DFT results

crystal & space group & system & functional & activation energy for germanium migration by the vacancy mechanism along the most favourable path, from a machine-learned interatomic potential [eV] \\
\hline
LaCa2Ge4 & Immm, #71 & ion: Ge, by: vacancy, directions: 1 & a learned potential (on structures that it relaxed and DFT didn't) & 0.56 \\